Calculated properties

## LaAgGa2Al (I-4m2)
DFT-PBEsol results
C33: 154.3 GPa
C44: 64.56 GPa
orientationally averaged unscreened plasma frequency: 3.853 eV
unscreened plasma energy in the basal plane: 4.258 eV
Drude plasma frequency for light polarized along c: 2.876 eV
product of resistivity and electron mean free path, averaged over directions: 23.06 10⁻¹⁶ Ω m²

## NaK3S2 (P-4m2)
GAM results
C33: 37.08 GPa
C44: 1.13 GPa
Hill-averaged Poisson ratio: 0.388
polycrystalline longitudinal sound velocity: 3.844 km/s
polycrystalline transverse sound velocity: 1.645 km/s
Debye temperature derived from elastic moduli: 173.6 K

## ordered TiSSe0.5Te0.5 (#156)
rVV10 results
C33: 48.45 GPa
C44: 12.34 GPa
Hill-averaged Poisson ratio: 0.253

## Rh3In4 (R-3m)
DFT-PBEsol results
C33: 222.1 GPa
C44: 47.77 GPa
Hill-averaged Poisson ratio: 0.328
polycrystalline longitudinal sound velocity: 4.601 km/s
polycrystalline transverse sound velocity: 2.326 km/s
Debye temperature derived from elastic moduli: 296.2 K

## ordered PbSe0.2Te0.8 (#166)
DFT-PBEsol results
C33: 66.25 GPa
C44: 45.75 GPa
Hill-averaged Poisson ratio: 0.252
polycrystalline longitudinal sound velocity: 3.159 km/s
polycrystalline transverse sound velocity: 1.819 km/s
Debye temperature derived from elastic moduli: 188.8 K

## ordered K0.25Rb0.75SrAs (#107)
DFT-PBEsol results
C33: 32.42 GPa
C44: 1.09 GPa
max. Γ phonon freq. (computed cell): 166.5 cm⁻¹
Hill-averaged Poisson ratio: 0.373

## Si2TiS3Se3 (#156)
rVV10 results
C33: 39.74 GPa
C44: 10.11 GPa
Hill-averaged Poisson ratio: 0.251

## ordered Sc0.6Al0.4N (#139)
DFT (r2SCAN) results
C33: 408.6 GPa
C44: 202.8 GPa
Hill-averaged Poisson ratio: 0.190
polycrystalline longitudinal sound velocity: 10.48 km/s
polycrystalline transverse sound velocity: 6.489 km/s
Debye temperature derived from elastic moduli: 977.5 K

## PtRu3Sc2 (#166)
DFT (r2SCAN) results
C33: 326.5 GPa
C44: 89.16 GPa
Hill-averaged Poisson ratio: 0.334
polycrystalline longitudinal sound velocity: 5.530 km/s
polycrystalline transverse sound velocity: 2.763 km/s
Debye temperature derived from elastic moduli: 362.9 K

## Ga2Pt2ScCa (#164)
DFT-PBEsol results
C33: 76.35 GPa
C44: 27.56 GPa
orientationally averaged unscreened plasma frequency: 5.012 eV
unscreened plasma energy in the basal plane: 5.442 eV
Drude plasma frequency for light polarized along c: 4.018 eV
product of resistivity and electron mean free path, averaged over directions: 11.43 10⁻¹⁶ Ω m²

## PdVTi2 (#131)
DFT-PBEsol results
C33: 316.9 GPa
C44: 58.86 GPa
Hill-averaged Poisson ratio: 0.316
polycrystalline longitudinal sound velocity: 6.112 km/s
polycrystalline transverse sound velocity: 3.172 km/s
Debye temperature derived from elastic moduli: 430.9 K

## Zr3S4Te2 (P3m1)
rVV10 results
C33: 41.77 GPa
C44: 9.68 GPa
Hill-averaged Poisson ratio: 0.254